Computed values

With r2SCAN+rVV10, we obtain for a loss peak (mostly the antisymmetric deformation of CH3 bonded to Si) in the infrared difference spectrum (after less before, reacting groups only, field normal to the surface, 20 cm-1 line width) of the step Cl* + SiMe3* → SiMe3Cl (earlier: SiMe3Cl dissociates at its bond to Cl) on clean Ir(111) surface (1.0 nm² per periodic cell) (remark: not checked against measurements; the product may have lower forms) an equivalent single-line IR intensity of the bleach (peak-height basis, per cell) of 2.5 km/mol.

With RPBE//r2SCAN+rVV10, we obtain for the ligand transfer F* + SnCl2 → Cl* + SnFCl, which hands Cl to a top Hf atom (originally bonded to 5 F and 3 O) on fluorinated monoclinic HfO2(-111) surface at a F coverage of 18.3 nm⁻² (1.31 nm² slab cell) (remark: r2SCAN+rVV10 missed its lab check on barriers; a lower path may exist; the barrier may be largely the molecule's release from another site; the product has a lower form; the products lie above the transition state; the saddle covers only part of the step; the starting site has a lower form; the surface is metastable, as it has a lower form) an effective activation energy Ea,eff (largest uphill climb from any state to a later one, desorption included) of 2.40 eV.

With rev-vdW-DF2, we obtain for the band of the symmetric C-H stretch of CH3 bonded to N (the higher in wavenumber of 2 such; 3 modes per cell) at the reacting site after the step N-H* + Hf(NMe2)4 → N-Hf(NMe2)3* + HNMe2 on β-Si3N4(10-10) covered with NH2 (4.5 nm⁻²) and NH (4.5 nm⁻²) (1.3 nm² per periodic cell) (remark: not checked against measurements; the product may have lower forms) an IIR per cell (E ⊥ surface) of 140 km/mol.

Calculations on the reaction Ga-O + HCl → Ga-Cl + H-O of one molecule with one Ga-O bond in amorphous InGaZnO4 (at one 1.92 Å bond picked as typical, with the attacked Ga bonded to 5 O, and the leaving O to 1 Ga, 2 Zn and 1 In at angles of 102°, 105° and 109° to the bond) with PBE0-D3(BJ) on r2SCAN+rVV10 geometries (remark: a learned potential made the glass; the molecule falls apart with no barrier; the attacked bond doesn't fully break) yield a calculated Eg(Γ) of the product cell of 3.21 eV.

With RPBE//r2SCAN+rVV10, we obtain for the reaction GeH3SiH3(g) → GeH3* + SiH3* (dissociative adsorption) at two bonded surface atoms (bare Ge and bare Ge) on otherwise H-terminated Ge(110) (in-plane supercell area 1.36 nm²) (remark: not checked against measurements) an E_ads before reaction (negative = bound) of 0.22 eV and an energy of the product at the best site found, relative to the separated reactants of -0.78 eV.

With r²SCAN, we obtain for a Ga atom (bonded to 5 O; 3.47 Å from the defect) at interstitial H (charge +1; as a hydroxyl; nearest metals Zn at 2.3 Å, Zn at 2.5 Å, Zn at 2.5 Å, Zn at 2.6 Å and Ga at 2.8 Å) in amorphous phase of In-Ga-Zn-O with 2:1:3 cation stoichiometry (remark: not checked against measurements; a learned potential made the glass; without the cell's charged background, about 0.2 eV higher per unit of positive charge; with the core hole its sign may differ) an initial-state ΔBE(Ga 1s) vs. the Ga mean in the defect-free film of 0.28 eV and an initial-state chemical shift of the Ga 1s XPS binding energy from the same atom's defect-free value of 0.10 eV.

Calculations on Pca2₁ ZrO2 with 6.25% La on cation sites, compensated by vacancies on 1.56% of O sites ((111)-oriented film at +1% epitaxial strain, biaxial, one Zr30La2O63 special quasirandom structure, uniform switching through the Pbcm phase, oxygen ions passing through the cation planes) with r2SCAN+rVV10 yield a volume per cation at the transition state of 34.40 Å³ and a calculated band gap (at the transition state) of 3.9 eV.

Calculations on an ordered monolayer of the alcohol C8H18O (R-OH → RO* + ½ H2, R = octyl) on bare RuAl(110) (3.19 molecules per nm², 2 per cell) with optB88-vdW on rev-vdW-DF2 geometries (remark: not checked against measurements; r2SCAN+rVV10's magnetism here may be an artefact) yield an energy of reaction per attached molecule starting from the unfunctionalised substrate and the gas (negative if downhill) of -1.93 eV.

Calculations on a Zn atom (with a share of the trapped electrons; neighbours O at 1.92, 2.03 and 2.25 Å; nearest metal Ga at 2.37 Å; 2.36 Å from the defect) at interstitial H (charge -1; as a hydroxyl; nearest metals Zn at 2.3 Å, Zn at 2.4 Å, Zn at 2.4 Å, Zn at 2.7 Å and Ga at 2.9 Å) in gallium zinc oxide (amorphous, 1 Ga per 2 Zn) with r²SCAN (remark: a learned potential made the glass; it may ionize in a larger cell; metals trap two of the electrons, and in HSE06 such forms are almost never as stable as charge +1; includes a lasting rearrangement of the glass) yield a change in s-orbital occupation in the atomic sphere relative to the same atom in the defect-free structure of 0.05.

Calculations on K-doped perovskite CaTiO3 with 1 V_O (2 K_Ca per 8 f.u.) (lowest in energy of the configurations tested, no applied stress, space group Pm, referred to pseudocubic axes a ≤ b ≤ c) with PBEsol on r2SCAN+rVV10 geometries (remark: not checked against measurements) yield a mean Born effective charge Z*aa of Ca of 2.55 e, a mean Born charge of calcium in the b direction of 2.47 e, a ⟨Z*cc⟩ of Ca of 2.41 e, a mean Born effective charge Z*aa of K of 1.14 e, a mean Born charge of potassium in the b direction of 1.13 e and a ⟨Z*cc⟩ of K of 1.18 e.

With harmonic transition-state theory on optB88-vdW//rev-vdW-DF2, we obtain for the reaction HCl* → Cl* + H* on Si-terminated PtSi(011) (axes b < a < c) precovered with 6.3 Cl per nm² (slab cell with a surface area of 1.58 nm²) (remark: the same calculation in rev-vdW-DF2 missed its lab check on clean surfaces' barriers; the layer rearranges into a higher form than its reference, and a lower one may exist; the surface itself rearranges) a log10 of the backward rate constant in site⁻¹ s⁻¹ at 300 °C and unit coverages of 6.2.

Calculations on Co on La's site in hexagonal La2O3 (space group P-3m1) (charge +3, spin 5/2, about Cs symmetry) with HSE (remark: a lower, rearranged state exists) yield a sum of Co atomic spin populations of 3.25 electrons, a sum of La atomic spin populations of 0.02 electrons and a sum of O atomic spin populations of 1.73 electrons.

With r2SCAN on HSE06 geometries, we obtain for Mg-site Rh (RhMg) in MgO (magnesium oxide) (space group Fm-3m, no. 225) (charge 0, spin 1/2, about D4h symmetry, nucleus: Mg with 6 O at 2.09 to 2.10 Å, 4.22 Å from the atom with the most spin, mean of 4 alike) (remark: the isotropic part lacks core polarization) an A_iso(²⁵Mg) of -0.77 MHz and a ²⁵Mg axial hyperfine parameter b (A∥ = a + 2b) of -0.10 MHz.

With optB88-vdW//rev-vdW-DF2, we obtain for SiHI2 adspecies on the Si termination of Mo5Si3(110) (remark: the same calculation in rev-vdW-DF2 missed its lab check) a formation energy E_f with respect to gaseous HI, SiH4 and H2 of -3.27 eV.

Calculations on the reaction TiCpCl3(g) + 17 AlH(CH3)2(g) → TiAl(s) + 13 Al(CH3)3(g) + 3 AlCl(g) + 7/2 H2(g) with RPBE//rev-vdW-DF2 (remark: this method missed its lab check, putting depositions too far uphill) yield a reaction energy (electronic) of -5.39 eV, a Gibbs reaction energy at 200 °C, all gases at 1 bar each of -4.75 eV, a Gibbs reaction energy at 300 °C, all gases at 1 bar each of -4.82 eV and a Gibbs reaction energy at 400 °C, all gases at 1 bar each of -4.86 eV.

Calculations on the band of the O-H stretch of hydrogen-bonded OH bonded to Si (one mode per cell) at the reacting site after the step O-HfCl3* + MeOH → O-HfCl2(OMe)* + HCl (earlier: HfCl4 binds at O-H and loses Cl as HCl) on (101) surface of α-cristobalite SiO2 with 4.9 Q³ silanols/nm² (1.6 nm² per periodic cell) with r2SCAN+rVV10 (remark: such values missed their lab check in r2SCAN+rVV10; the product may have lower forms) yield a ν̃_harm of 3420 1/cm and a harmonic frequency of the deuterated isotopologue (D replacing H) of 2494 1/cm.

With HSE06 ΔSCF on r2SCAN+rVV10 geometries, we obtain for a surface Al atom (bonded to 3 O, and to C of the adsorbate; 0.1 Å below the adsorbate-free surface's top heavy atom) beside reacted ZnEt2 (split into C2H5Zn (on O) and C2H5 (on Al)) on Al2O3 (amorphous, bare surface) (areal coverage of 0.90 per square nanometer) (remark: its lab check passed, but had no case like this; one small patch, and a learned potential made the glass; other products may be lower) an Al 2p3/2 CLS relative to the substrate component of -0.91 eV.

Calculations on (Ca, Ti) co-doped layered hexagonal AlN with 16.7% Ca and 16.7% Ti on the cation sites, layers held flat (epitaxially strained to the (0001) plane of the wurtzite phase at +1% biaxial strain, single Al32Ca8Ti8N48 SQS) with HSE06 on r2SCAN+rVV10 geometries (remark: not checked against measurements) yield a highest occupied level with respect to that of the wurtzite film, using the anions for alignment of 0.49 eV and an anion-aligned CBM shift from the wurtzite film of -0.50 eV.

Calculations on Pd on In's site in InAlP2 (space group P-4m2) with r²SCAN (remark: the spin is unsure) yield an unpaired-spin count for q = +1 of 0.0, an unpaired-spin count for q = 0 of 1, an unpaired-spin count for q = -2 of 1, a m_loc(Pd), q = 0, PAW-sphere projection of 0.27 μB and a m_loc(Pd), q = -2, PAW-sphere projection of 0.37 μB.

Calculations on interstitial H near the interface of Al2O3 on Ge(001) (2.2 Å into the amorphous Al2O3 from interface 2, the lower (001) face of Ge against Al2O3, bonded to 1 O at charge +1, bonded to 1 O at charge -1) with r²SCAN (remark: one site in one model; shallow levels aren't counted) yield a charge state stable for all Fermi levels in the Ge band gap of 1 e.

Calculations on an O atom (bonded to 2 In, 1 Ga and 1 Zn at 1.99 to 2.24 Å) in amorphous In-Ga-Zn oxide (In:Ga:Zn = 3:2:1) (defect-free, quenched sample 4) with LAK on r2SCAN geometries (remark: such values missed their lab check; a learned potential made the glass) yield a C_Q(¹⁷O) of 2.19 MHz.

Calculations on interstitial H in amorphous In-Zn oxide (In:Zn = 2:1) (168-atom sample no. 4) with r2SCAN + transition-state theory (remark: a learned potential made the glass; the activation energy is too high, to judge by measurements) yield a diffusion activation energy of the defect (charge state +1, 100–400 °C) of 1.22 eV and a log10 of the diffusion pre-exponential factor D0 in cm²/s, charge state +1, 100 to 400 °C of -1.8.

Calculations on an isolated [2-1-10] nanowire with a diameter of 1.25 nm, made of Re (rhenium) (space group P63/mmc, no. 194) (23 atoms per unit cell) with r²SCAN yield a proportion of bulk bonds up to 3.29 Å long missing from the unrelaxed as-cut structure of 20 % and a fraction of undercoordinated atoms in the ideal bulk-cut structure of 61 %.

Calculations on the wet-chemical oxidation of the Si-H bond of edge SiH-H on an H-capped Si₁₀ cluster approximating a Si(100) surface, by H2O2 with added HF, in water (3 additional explicit water molecules, 1 M preassociated etchant, single-step oxidation) with PBE0-D3(BJ)/SMD//B3LYP-D4 (remark: this method missed its lab check) yield a relative Gibbs energy of the pre-reactive complex (25 °C, separated reactants as zero) of 27.6 kJ/mol, a Gibbs energy barrier at 25 °C measured from the free reactants (Si-H and O-O bond scission, Si-O and H-O bond formation, transfer of 4 H) of 122.6 kJ/mol and a product-complex free energy at 25 °C, referenced to the free reactants of -393.8 kJ/mol.